Simulation summary

With DFT-PBEsol, we obtain for the (001) surface of Ti2MoSi6 in C222 (12.9 Å film) a density of states within about 0.2 eV of the Fermi level of 0.613 states/eV per atom.

With DFT-r2SCAN, we obtain for the (11-20) CoNiO$_{2}$ surface in R-3m, #166 (5.6 Å film) a density of states within about 0.2 eV of the Fermi level of 0.609 states/eV per atom.

Calculations on a freestanding sheet of 3R-niobium(IV) selenide (1 layer) with DFT-r2SCAN yield a density of states within about 0.2 eV of the Fermi level of 0.866 states/eV per atom.

Calculations on the (11-20) surface of PdNi2 in P-3m1 (4.0 Å film) with vdW-DF-cx yield a density of states within about 0.2 eV of the Fermi level of 1.834 states/eV per atom, a spin polarisation near the Fermi level of -76.87 % and a largest spin moment on one atom of 0.901 μB.

Calculations on the (100) surface of TiNbGe2Si2 in C2 (6.4 Å film) with DFT-PBE yield a density of states within about 0.2 eV of the Fermi level of 0.561 states/eV per atom.

With r²SCAN+rVV10, we obtain for the (10-10) surface of δ′-NbN in P63/mmc (12.9 Å film) a density of states within about 0.2 eV of the Fermi level of 0.371 states/eV per atom.

Calculations on MoW$_{2}$ in P-3m1, #164 with DFT-PBEsol yield a density of states within about 0.2 eV of the Fermi level of 0.498 states/eV per atom and a mean Fermi velocity of 7.931 10⁵ m/s.

With DFT-PBEsol, we obtain for the (110) GeLaPt surface in I4$_{1}$md, #109 (4.5 Å film) a density of states within about 0.2 eV of the Fermi level of 0.510 states/eV per atom.

Calculations on the (110) surface of HfNbC2 in P4/mmm (9.1 Å film) with DFT-PBE yield a density of states within about 0.2 eV of the Fermi level of 0.239 states/eV per atom.

Calculations on the (010) MoSi$_{6}$W$_{2}$ surface in Immm, #71 (7.9 Å film) with DFT-PBE yield a density of states within about 0.2 eV of the Fermi level of 0.538 states/eV per atom.

Calculations on CoIn in Pm-3m, #221 with vdW-DF-cx yield a density of states within about 0.2 eV of the Fermi level of 0.774 states/eV per atom, a mean Fermi velocity of 2.698 10⁵ m/s, a spin polarisation near the Fermi level of 23.76 % and a largest spin moment on one atom of 0.185 μB.

With DFT-PBE, we obtain for hexagonal close-packed lutecium a density of states within about 0.2 eV of the Fermi level of 1.735 states/eV per atom and a mean Fermi velocity of 2.938 10⁵ m/s.

With DFT-PBEsol, we obtain for the (10-10) CN$_{2}$Ti$_{3}$ surface in P-3m1, #164 (5.2 Å film) a density of states within about 0.2 eV of the Fermi level of 0.508 states/eV per atom.

With DFT-PBEsol, we obtain for the (110) FeMnPdSi surface in F-43m, #216 (8.2 Å film) a density of states within about 0.2 eV of the Fermi level of 0.722 states/eV per atom, a spin polarisation near the Fermi level of 13.52 % and a largest spin moment on one atom of 3.542 μB.

Calculations on AuGe$_{2}$ in Fm-3m, #225 with DFT-PBE yield a density of states within about 0.2 eV of the Fermi level of 0.520 states/eV per atom and a mean Fermi velocity of 8.623 10⁵ m/s.

With DFT-PBE, we obtain for a slab cut parallel to the (100) plane of Ge$_{2}$Si$_{2}$TaW (about 8 Å thick (on the ordered crystal's own axes)) (remark: doubtful) a density of states within about 0.2 eV of the Fermi level of 0.684 states/eV per atom.

With DFT-PBEsol, we obtain for the (111) chromium metal surface in Im-3m, #229 (7.3 Å film) a density of states within about 0.2 eV of the Fermi level of 0.947 states/eV per atom.

Calculations on the (11-20) N$_{2}$TaW surface in P-6m2, #187 (8.7 Å film) with DFT-PBEsol yield a density of states within about 0.2 eV of the Fermi level of 0.353 states/eV per atom.

With DFT-PBE, we obtain for a slab cut parallel to the (100) plane of nickel monosilicide (about 10 Å thick, with Al for the outermost Si) a density of states within about 0.2 eV of the Fermi level of 0.482 states/eV per atom.

Calculations on GePt$_{2}$Si in P2$_{1}$/m, #11 with DFT-PBE yield a density of states within about 0.2 eV of the Fermi level of 0.247 states/eV per atom.

Calculations on the (100) CaC2-type lutetium dicarbide surface (8.8 Å film) with revPBE+D3(BJ) yield a density of states within about 0.2 eV of the Fermi level of 0.306 states/eV per atom.

With DFT-PBE, we obtain for CN$_{2}$Nb$_{2}$W in P3m1, #156 a density of states within about 0.2 eV of the Fermi level of 0.187 states/eV per atom, a shear modulus (Hill average) of 220.6 GPa, a Young's modulus (Hill average) of 541.0 GPa, an elastic constant C11 of 589.1 GPa, an elastic constant C12 of 221.0 GPa and an elastic constant C13 of 143.6 GPa.

With DFT (LDA), we obtain for a slab cut parallel to the (100) plane of titanium monosilicide (about 7 Å thick, with Hf for the outermost Ti) a density of states within about 0.2 eV of the Fermi level of 0.573 states/eV per atom.

With RPBE, we obtain for the (010) surface of CoFe in Cmmm (4.0 Å film) a density of states within about 0.2 eV of the Fermi level of 0.749 states/eV per atom, a spin polarisation near the Fermi level of -65.58 % and a largest spin moment on one atom of 2.945 μB.

Calculations on a freestanding sheet of zirconium(IV) telluride in P-3m1, #164 (3 layers) with rSCAN yield a density of states within about 0.2 eV of the Fermi level of 0.269 states/eV per atom.

With DFT-PBEsol, we obtain for a (10-10) film of TaN (about 8 Å thick, with W for the outermost Ta) a density of states within about 0.2 eV of the Fermi level of 0.749 states/eV per atom.

With DFT-PBEsol, we obtain for NiZnSb in F-43m a density of states within about 0.2 eV of the Fermi level of 0.371 states/eV per atom and a mean Fermi velocity of 8.587 10⁵ m/s.

With rev-vdW-DF2, we obtain for a slab cut parallel to the (010) plane of As$_{3}$Nb$_{2}$P (about 8 Å thick (on the ordered crystal's own axes), with Bi for the outermost As) a density of states within about 0.2 eV of the Fermi level of 0.510 states/eV per atom.

Calculations on the (100) surface of Fe2Ni in C2/m (12.3 Å film) with DFT-PBEsol yield a density of states within about 0.2 eV of the Fermi level of 0.962 states/eV per atom, a spin polarisation near the Fermi level of -33.29 % and a largest spin moment on one atom of 2.764 μB.

With DFT-PBE, we obtain for Fe$_{2}$PdPt in Pmmm, #47 a density of states within about 0.2 eV of the Fermi level of 0.630 states/eV per atom, a mean Fermi velocity of 4.579 10⁵ m/s, a spin polarisation near the Fermi level of -46.61 % and a largest spin moment on one atom of 3.030 μB.

With PW91, we obtain for S-phase Al$_{2}$CuMg a density of states within about 0.2 eV of the Fermi level of 0.275 states/eV per atom.

With DFT-PBEsol, we obtain for the (110) PtSn$_{4}$ surface in Ccce, #68 (5.6 Å film) a density of states within about 0.2 eV of the Fermi level of 0.409 states/eV per atom.